{"compound": "monoclinic ZrNb2O6", "space_group": "P2_1/c", "method": "hybrid DFT (HSE06)", "mean atomic volume [Å3/atom]": 12.0}
{"compound": "rhombohedral Mn2FeOsO6", "space_group": "R3", "method": "r²SCAN+U", "mean atomic volume [Å3/atom]": 11.0}
{"compound": "monoclinic BiNi2TiO6", "space_group": "P2_1", "method": "r²SCAN+U+rVV10", "mean atomic volume [Å3/atom]": 11.8}
{"compound": "Sr4HfV3O12", "space_group": "Im-3m", "method": "DFT (r2SCAN)", "mean atomic volume [Å3/atom]": 12.0}
{"compound": "monoclinic YZrAsS5", "space_group": "P2_1/c", "method": "r²SCAN+rVV10", "mean atomic volume [Å3/atom]": 21.1}
{"compound": "trigonal Sc3MgPtP5", "space_group": "P3m1", "method": "r²SCAN+rVV10", "mean atomic volume [Å3/atom]": 18.2}
{"compound": "triclinic NbBi2Sb", "space_group": "P1", "method": "r²SCAN+rVV10", "mean atomic volume [Å3/atom]": 28.5}
{"compound": "PtAuZnGa3", "space_group": "P4/nmm", "method": "DFT (r2SCAN)", "mean atomic volume [Å3/atom]": 17.9}
{"compound": "monoclinic Bi2O(SeO3)Se", "space_group": "C2/m", "method": "r²SCAN+rVV10", "mean atomic volume [Å3/atom]": 18.9}
{"compound": "Ir2Zn3Sn5", "space_group": "P-3", "method": "DFT (r2SCAN)", "mean atomic volume [Å3/atom]": 21.2}
{"compound": "Si2Se3", "space_group": "P6122", "method": "r²SCAN+rVV10", "mean atomic volume [Å3/atom]": 27.3}
{"compound": "orthorhombic GeSi2O2", "space_group": "P222_1", "system": "spin polarisation off", "method": "DFT (r2SCAN)", "mean atomic volume [Å3/atom]": 16.6}
{"compound": "orthorhombic Sr3ScInSb4", "space_group": "Pmn2_1", "method": "DFT (r2SCAN)", "mean atomic volume [Å3/atom]": 35.2}
{"compound": "tetragonal Sc2Ta2N", "space_group": "P4/nmm", "method": "DFT (r2SCAN)", "mean atomic volume [Å3/atom]": 16.9}
{"compound": "distorted perovskite CaHfS3", "method": "r²SCANh", "mean atomic volume [Å3/atom]": 21.8}
{"compound": "monoclinic BaCr2SnS5", "space_group": "C2/m", "method": "DFT (r2SCAN)", "mean atomic volume [Å3/atom]": 24.2}
{"compound": "monoclinic Ga3VO6", "space_group": "Cm", "method": "r²SCAN+U", "mean atomic volume [Å3/atom]": 10.7}
{"compound": "W5AuBi", "space_group": "P-4m2", "method": "DFT (r2SCAN)", "mean atomic volume [Å3/atom]": 18.6}
{"compound": "Sr2AlSbO5", "space_group": "P21/c", "method": "DFT (r2SCAN)", "mean atomic volume [Å3/atom]": 15.9}
{"compound": "Ni2ZrO4", "space_group": "P4/mmm", "method": "r²SCAN+U", "mean atomic volume [Å3/atom]": 10.7}
{"compound": "tetragonal Be8SiC5", "space_group": "I-4m2", "method": "DFT (r2SCAN)", "mean atomic volume [Å3/atom]": 7.2}
{"compound": "orthorhombic Nb3N", "space_group": "C222_1", "method": "DFT-PBEsol", "mean atomic volume [Å3/atom]": 14.6}
{"compound": "Sn2NbTe6", "space_group": "P2/m", "method": "r²SCAN+rVV10", "mean atomic volume [Å3/atom]": 31.4}
{"compound": "BiNiO3", "space_group": "P-1", "method": "r²SCAN+U", "mean atomic volume [Å3/atom]": 11.8}
{"compound": "tetragonal HfMoSb", "space_group": "I4/mmm", "method": "DFT (r2SCAN)", "mean atomic volume [Å3/atom]": 21.1}
{"compound": "Ti15CrC8", "space_group": "R3m", "method": "DFT-PBEsol", "mean atomic volume [Å3/atom]": 12.8}
{"compound": "rhombohedral Sc3Nb4FeC8", "space_group": "R-3m", "method": "DFT-PBEsol", "mean atomic volume [Å3/atom]": 11.0}
{"compound": "NbNi2As3", "space_group": "Pmmn", "method": "r²SCAN+rVV10", "mean atomic volume [Å3/atom]": 14.6}
{"compound": "orthorhombic NbCu4", "space_group": "Immm", "method": "DFT (r2SCAN)", "mean atomic volume [Å3/atom]": 12.8}
{"compound": "monoclinic RuIrO5", "space_group": "P2_1", "method": "r²SCAN+rVV10", "mean atomic volume [Å3/atom]": 11.1}
{"compound": "Mg3CrSe4", "space_group": "Pm-3m", "method": "DFT (r2SCAN)", "mean atomic volume [Å3/atom]": 20.1}
{"compound": "monoclinic RuInAs2", "space_group": "P2_1/c", "method": "r²SCAN+rVV10", "mean atomic volume [Å3/atom]": 19.1}